Simulation summary

Pb3STeSe [C2/m]; DFT (PBEsol) (remark: doubtful: the gap is so narrow that the bands may be inverted); electron effective mass m*: 0.10 m0
sodium lithium copper bromide NaLiCu2Br4 [I222]; DFT (PBEsol) (remark: doubtful: it relaxed to a cell whose proportions differ from the given one's by over 8%); electron effective mass m*: 0.59 m0
Y4O4IBr3 [Cm]; HSE06+D3(BJ); electron effective mass m*: 1.15 m0
Zn2SrCs2Se2S2 [C2/m]; DFT (r2SCAN); electron effective mass m*: 0.27 m0
Be2Si2PBi3 [C2]; hybrid DFT (HSE06); electron effective mass m*: 0.34 m0
scandium indium yttrium nitride Sc2InYN4 [Cmmm]; rMS-RPBEl; electron effective mass m*: 0.33 m0
Mg3Sn3Se5Te [P3m1]; DFT-LDA; electron effective mass m*: 0.60 m0
HgAg2SiS2Te2 [Fmm2]; DFT (r2SCAN) (remark: doubtful); electron effective mass m*: 0.21 m0
Ca3Zn3S4Te2 [P3m1]; DFT (r2SCAN); electron effective mass m*: 0.24 m0
Cu2GeS2Te [Imm2]; mBJ; electron effective mass m*: 0.31 m0
copper mercury aluminum telluride CuHg2AlTe4 [Cm]; hybrid DFT (HSE06); electron effective mass m*: 0.08 m0
gold copper aluminum oxide AuCuAl2O4 [P-6m2]; DFT (PBEsol); electron effective mass m*: 0.67 m0
Mg2Sr4SbAs3 [Cm]; DFT (r2SCAN) (remark: doubtful); electron effective mass m*: 0.35 m0
Cs3AuBr2 [I4/mmm]; mBEEF; electron effective mass m*: 0.55 m0
cesium zinc arsenide CsZnAs [C2/m]; DFT (PBEsol) (remark: doubtful); electron effective mass m*: 0.20 m0
AgCu2VSe4 [P-42m]; BLYP; electron effective mass m*: 3.07 m0
FeBiB2O6 [R-3]; r2SCAN-L (remark: not the ground state; doubtful); electron effective mass m*: 2.56 m0
ZnAt2 [P-3m1]; rVV10; electron effective mass m*: 0.08 m0
Sc4Y3N7 [Immm]; DFT (r2SCAN) (remark: doubtful); electron effective mass m*: 0.22 m0
Ag2ZnGeS4 [I-42m]; DFT (PBEsol); electron effective mass m*: 0.11 m0
ZrGeO4 [Cmmm]; DFT (PBEsol); electron effective mass m*: 0.37 m0
magnesium cadmium tin sulfide MgCdSnS3 [P3m1]; DFT (PBEsol); electron effective mass m*: 0.27 m0
indium aluminum phosphide InAl4P5 [I-4]; HLE17 (remark: doubtful); electron effective mass m*: 0.40 m0
Al2Ag2SSe3 [C2]; r2SCAN+rVV10+SOC; electron effective mass m*: 0.19 m0